Simulation summary

## bare (0001) β-Si₃N₄, surface Si atom (bonded to 3 N, and to Cl of the adsorbate; 0.2 Å below the adsorbate-free surface's top heavy atom) beside reacted SiMe3Cl (split into C3H8Si (on N and Si), H (on N) and Cl (on Si)), at a coverage of 0.67/nm²
r2SCAN on r2SCAN+rVV10 geometries results
remark: the surface is metastable, as it has a lower form; other products may be lower
Bader charge of Si (ground state): 3.04 e
Bader charge of Si (with the core hole, counting its charge): 2.85 e

## dimerized Si(100) (2×1) with a monolayer of Cl, one on each dimer atom, surface Si atom (bonded to 3 Si, and to Si of the adsorbate; 1.8 Å below the adsorbate-free surface's top heavy atom) beside reacted Si2H6 (split into ClH3Si (with Cl from the slab, with no bond to the surface) and SiH3 (on Si)), at a coverage of 0.85/nm²
r2SCAN on r2SCAN+rVV10 geometries results
remark: other products may be lower
Bader charge of Si (ground state): -0.03 e
Bader charge of Si (with the core hole, counting its charge): -1.44 e